First-principles data

formula	symmetry	method	mean atomic volume [Å^3/atom]
GeBi2Sb2Se7	P-3m1	rVV10	28